DFT results

Crystal  Symmetry  Theory  Atomic volume [Å^3/atom]
N₄NbSc₂Zr  R-3m, No. 166  r²SCAN  11.3
Ga₆GeSe₉Sn₂  P31m, No. 157  r²SCAN+rVV10  26.5
Ag₆Al₇O₁₂  P-31m, No. 162  r²SCAN  10.9
Cl₂Se₂Zn₃  P-4m2, No. 115  HSE  26.1
Cs₄Hg₃Se₁₂Si₂Zn₃  C2/c, No. 15  r²SCAN  30.9
AlCaNbO₅  Cc, No. 9  PBE0  12.6
La2BiFe3O9  P3c1  r²SCAN+U  12.2
HfReW₂  Fm-3m, No. 225  r²SCAN  16.3